Compound, Space group, Functional, Density of states at the Fermi energy [per eV per atom]
ScZrRuZn, No. 99, r²SCAN, 0.66
Ag4AsSe3, No. 9, r²SCAN, 0.18
PuOs2, No. 227, r²SCAN, 1.88
La2Ni7P4, No. 31, r²SCAN, 0.53